| formula | space group | system | method | net magnetic moment μ [μ_B/atom] |
|---|---|---|---|---|
| LaFeSe3 | R3m | - | GGA-PBE | 0.00 |
| triclinic Zn2CuAs2O8 | P-1, triclinic | +2.25% biaxial strain parallel to (010) | HSE | 0.08 |
| trigonal CrLiPBr | P3m1, trigonal | +4.5% biaxial strain in (0001), no Poisson relaxation | GGA-PBEsol | 0.75 |
| monoclinic Li3Fe3Se4 | Cm, monoclinic | at the lattice parameters of Fe3Cu3Se4 | GGA-PBE | 0.84 |